Simulation summary

Formula  Space group  Case  Theory  3D migration barrier [eV]
FeB  Cmcm  B migration by the vacancy mechanism, path: the easiest that leads in all three directions  r2SCAN on a learned potential's paths  3.20